Simulation summary

Calculations on gaseous NiO2 (name: nickel dioxide) with binary-encounter-Bethe (BEB) theory on Hartree-Fock orbitals with an ωB97M-V threshold (remark: not checked against measurements; Hartree-Fock's electronic state may differ from DFT's; a ground state's spin is unsure) yield a total electron-impact ionization cross section at 12 eV of 0.0366 Å², a total electron-impact ionization cross section at 15 eV of 0.288 Å², a total electron-impact ionization cross section at 20 eV of 1.18 Å², a total electron-impact ionization cross section at 30 eV of 2.71 Å², a total electron-impact ionization cross section at 50 eV of 4.35 Å² and a total electron-impact ionization cross section at 70 eV of 5.01 Å².
Calculations on gaseous OsF4 (name: osmium tetrafluoride) with binary-encounter-Bethe (BEB) theory on Hartree-Fock orbitals with an ωB97M-V threshold (remark: not checked against measurements; Hartree-Fock's electronic state may differ from DFT's; a ground state's spin is unsure) yield a total electron-impact ionization cross section at 12 eV of 0.00531 Å², a total electron-impact ionization cross section at 15 eV of 0.0759 Å², a total electron-impact ionization cross section at 20 eV of 0.637 Å², a total electron-impact ionization cross section at 30 eV of 2.94 Å², a total electron-impact ionization cross section at 50 eV of 5.60 Å² and a total electron-impact ionization cross section at 70 eV of 6.80 Å².
Calculations on gaseous BMe3 (name: trimethylborane) with binary-encounter-Bethe (BEB) theory on Hartree-Fock orbitals with an ωB97M-V threshold (remark: not checked against measurements) yield a total electron-impact ionization cross section at 12 eV of 0.256 Å², a total electron-impact ionization cross section at 15 eV of 1.07 Å², a total electron-impact ionization cross section at 20 eV of 3.72 Å², a total electron-impact ionization cross section at 30 eV of 7.46 Å², a total electron-impact ionization cross section at 50 eV of 10.5 Å² and a total electron-impact ionization cross section at 70 eV of 11.1 Å².
With binary-encounter-Bethe (BEB) theory on Hartree-Fock orbitals with an ωB97M-V threshold, we obtain for gaseous Ge(OH)4 (name: tetrahydroxygermane) (remark: not checked against measurements) a total electron-impact ionization cross section at 12 eV of 0.00756 Å², a total electron-impact ionization cross section at 15 eV of 0.420 Å², a total electron-impact ionization cross section at 20 eV of 2.03 Å², a total electron-impact ionization cross section at 30 eV of 5.08 Å², a total electron-impact ionization cross section at 50 eV of 8.09 Å² and a total electron-impact ionization cross section at 70 eV of 9.17 Å².
Calculations on gaseous YCl2Br (name: bromodichloroyttrium) with binary-encounter-Bethe (BEB) theory on Hartree-Fock orbitals with an ωB97M-V threshold (remark: not checked against measurements; Hartree-Fock's electronic state may differ from DFT's) yield a total electron-impact ionization cross section at 12 eV of 0.207 Å², a total electron-impact ionization cross section at 15 eV of 2.30 Å², a total electron-impact ionization cross section at 20 eV of 6.05 Å², a total electron-impact ionization cross section at 30 eV of 10.3 Å², a total electron-impact ionization cross section at 50 eV of 13.5 Å² and a total electron-impact ionization cross section at 70 eV of 13.9 Å².
Calculations on gaseous SiH2ClBr (name: bromochlorosilane) with binary-encounter-Bethe (BEB) theory on Hartree-Fock orbitals with an ωB97M-V threshold (remark: not checked against measurements) yield a total electron-impact ionization cross section at 12 eV of 0.273 Å², a total electron-impact ionization cross section at 15 eV of 1.53 Å², a total electron-impact ionization cross section at 20 eV of 4.30 Å², a total electron-impact ionization cross section at 30 eV of 7.85 Å², a total electron-impact ionization cross section at 50 eV of 10.4 Å² and a total electron-impact ionization cross section at 70 eV of 10.6 Å².
Calculations on gaseous RhO(OH)2 (name: dihydroxooxorhodium) with binary-encounter-Bethe (BEB) theory on Hartree-Fock orbitals with an ωB97M-V threshold (remark: not checked against measurements; Hartree-Fock's electronic state may differ from DFT's) yield a total electron-impact ionization cross section at 12 eV of 0.135 Å², a total electron-impact ionization cross section at 15 eV of 0.597 Å², a total electron-impact ionization cross section at 20 eV of 2.12 Å², a total electron-impact ionization cross section at 30 eV of 4.92 Å², a total electron-impact ionization cross section at 50 eV of 7.67 Å² and a total electron-impact ionization cross section at 70 eV of 8.67 Å².
Calculations on gaseous GeF4(PH3) (name: tetrafluoro(phosphine)germanium) with binary-encounter-Bethe (BEB) theory on Hartree-Fock orbitals with an ωB97M-V threshold (remark: not checked against measurements) yield a total electron-impact ionization cross section at 12 eV of 0.0362 Å², a total electron-impact ionization cross section at 15 eV of 0.324 Å², a total electron-impact ionization cross section at 20 eV of 1.53 Å², a total electron-impact ionization cross section at 30 eV of 4.80 Å², a total electron-impact ionization cross section at 50 eV of 8.17 Å² and a total electron-impact ionization cross section at 70 eV of 9.43 Å².
With binary-encounter-Bethe (BEB) theory on Hartree-Fock orbitals with an ωB97M-V threshold, we obtain for gaseous PbCl3 (name: lead trichloride) (remark: not checked against measurements; too low, as an outer core shell is left out) a total electron-impact ionization cross section at 12 eV of 0.159 Å², a total electron-impact ionization cross section at 15 eV of 1.60 Å², a total electron-impact ionization cross section at 20 eV of 4.91 Å², a total electron-impact ionization cross section at 30 eV of 9.09 Å², a total electron-impact ionization cross section at 50 eV of 12.2 Å² and a total electron-impact ionization cross section at 70 eV of 12.7 Å².
With binary-encounter-Bethe (BEB) theory on Hartree-Fock orbitals with an ωB97M-V threshold, we obtain for gaseous BF3(thf) (name: trifluoro(tetrahydrofuran)boron) (remark: not checked against measurements) a total electron-impact ionization cross section at 12 eV of 0.0284 Å², a total electron-impact ionization cross section at 15 eV of 0.363 Å², a total electron-impact ionization cross section at 20 eV of 2.33 Å², a total electron-impact ionization cross section at 30 eV of 6.94 Å², a total electron-impact ionization cross section at 50 eV of 11.9 Å² and a total electron-impact ionization cross section at 70 eV of 13.7 Å².
Calculations on gaseous GeMe3F (name: fluorotrimethylgermane) with binary-encounter-Bethe (BEB) theory on Hartree-Fock orbitals with an ωB97M-V threshold (remark: not checked against measurements) yield a total electron-impact ionization cross section at 12 eV of 0.332 Å², a total electron-impact ionization cross section at 15 eV of 1.06 Å², a total electron-impact ionization cross section at 20 eV of 3.76 Å², a total electron-impact ionization cross section at 30 eV of 7.96 Å², a total electron-impact ionization cross section at 50 eV of 11.6 Å² and a total electron-impact ionization cross section at 70 eV of 12.5 Å².
Calculations on gaseous AlH2(OEt) (name: ethoxodihydridoaluminium) with binary-encounter-Bethe (BEB) theory on Hartree-Fock orbitals with an ωB97M-V threshold (remark: not checked against measurements) yield a total electron-impact ionization cross section at 12 eV of 0.240 Å², a total electron-impact ionization cross section at 15 eV of 1.21 Å², a total electron-impact ionization cross section at 20 eV of 3.57 Å², a total electron-impact ionization cross section at 30 eV of 7.01 Å², a total electron-impact ionization cross section at 50 eV of 9.80 Å² and a total electron-impact ionization cross section at 70 eV of 10.4 Å².
Calculations on gaseous RuHCl2 (name: dichlorohydridoruthenium) with binary-encounter-Bethe (BEB) theory on Hartree-Fock orbitals with an ωB97M-V threshold (remark: not checked against measurements; Hartree-Fock's electronic state may differ from DFT's) yield a total electron-impact ionization cross section at 12 eV of 0.225 Å², a total electron-impact ionization cross section at 15 eV of 1.49 Å², a total electron-impact ionization cross section at 20 eV of 4.20 Å², a total electron-impact ionization cross section at 30 eV of 7.75 Å², a total electron-impact ionization cross section at 50 eV of 10.6 Å² and a total electron-impact ionization cross section at 70 eV of 11.1 Å².
Calculations on gaseous HfF4(NMe3) (name: tetrafluoro(trimethylamine)hafnium) with binary-encounter-Bethe (BEB) theory on Hartree-Fock orbitals with an ωB97M-V threshold (remark: not checked against measurements; Hartree-Fock's electronic state may differ from DFT's) yield a total electron-impact ionization cross section at 12 eV of 0.105 Å², a total electron-impact ionization cross section at 15 eV of 0.399 Å², a total electron-impact ionization cross section at 20 eV of 2.67 Å², a total electron-impact ionization cross section at 30 eV of 7.93 Å², a total electron-impact ionization cross section at 50 eV of 13.3 Å² and a total electron-impact ionization cross section at 70 eV of 15.4 Å².
With binary-encounter-Bethe (BEB) theory on Hartree-Fock orbitals with an ωB97M-V threshold, we obtain for gaseous SbFBr2 (name: dibromofluoroantimony) (remark: not checked against measurements) a total electron-impact ionization cross section at 12 eV of 0.348 Å², a total electron-impact ionization cross section at 15 eV of 2.14 Å², a total electron-impact ionization cross section at 20 eV of 5.09 Å², a total electron-impact ionization cross section at 30 eV of 8.89 Å², a total electron-impact ionization cross section at 50 eV of 11.7 Å² and a total electron-impact ionization cross section at 70 eV of 12.1 Å².
With binary-encounter-Bethe (BEB) theory on Hartree-Fock orbitals with an ωB97M-V threshold, we obtain for gaseous AlCl2(NCO) (name: dichloro(isocyanato)aluminium) (remark: not checked against measurements) a total electron-impact ionization cross section at 12 eV of 0.0461 Å², a total electron-impact ionization cross section at 15 eV of 0.921 Å², a total electron-impact ionization cross section at 20 eV of 3.55 Å², a total electron-impact ionization cross section at 30 eV of 7.55 Å², a total electron-impact ionization cross section at 50 eV of 11.1 Å² and a total electron-impact ionization cross section at 70 eV of 11.9 Å².